Calculated properties

potassium bismuth disulfide (KBiS₂), (112̄0)-oriented slab, about 10 Å thick, with Na for the outermost K by DFT (PBEsol) -> electron affinity 3.73 eV
monoclinic zinc tungsten oxide, (001) facet, 7.5 Å film by DFT (PBEsol) -> electron affinity 5.05 eV
hexagonal hafnium(IV) sulfide (HfS₂) [No. 194], 2D form, 4 layers by MS2 -> electron affinity 6.11 eV
InBP2 [R3m], (11-20) surface, 5.4 Å film by DFT (PBEsol) -> electron affinity 4.10 eV